Na2CO3 [C2/m], substitutional boron impurity at the carbon site, 12.5% B | DFT (LDA) | net spin moment of the cell 0.989 μB | largest spin moment on one atom 0.301 μB